Calculated properties

Compound  Space group  Method  Largest sphere-integrated Mn moment magnitude [μ_B]
MnTl$_{2}$TeO$_{6}$  No. 163  HSE  2.64